Calculated properties

With rev-vdW-DF2, we obtain for the band of the O-H stretch of weakly hydrogen-bonded OH bonded to Si (2 modes per cell) at the reacting site after the step O-SiMe3* + ZrCl4 → O-ZrCl3* + SiMe3Cl (earlier: SiMe3(NMe2) binds at O-H and loses NMe2 as HNMe2) on Q³ α-cristobalite SiO2(101) surface (4.9 SiOH nm⁻²) (cell covering 1.6 square nanometres) (remark: the product may have lower forms) an average bond length for the stretching mode of 0.974 Å.